Computed values

formula & case & functional & remark & result \\
\hline
Si(111) surface with H termination & reaction Ge2H6(g) + H* → GeH3* + GeH4(g) (exchange with a surface group; the molecule's Ge atom gives one of its own H atoms to the leaving group, and takes the surface's) at a surface Si atom, lateral cell area of 1.15 nm² & rev-vdW-DF2//r²SCAN+rVV10 & not checked against measurements; the saddle covers only part of the step & activation barrier (from the adsorbed state) 1.36 eV; transition-state energy (relative to the separated reactants) 1.13 eV; reverse barrier (from the adsorbed products) 1.47 eV; overall barrier (largest rise from any state to a later one, desorption included) 1.36 eV \\
H-terminated Si(001)-(2×1) except at the reaction site & reaction C2H4(g) → C2H4* (addition to dangling bonds; one C atom bonds to each site) at the two atoms of one dimer (bare Ge and bare Ge), lateral cell area of 2.36 nm² & r²SCAN+rVV10 & this method missed its lab check on barriers & activation barrier (from the adsorbed state) 0.29 eV; transition-state energy (relative to the separated reactants) -0.41 eV; reverse barrier 1.19 eV \\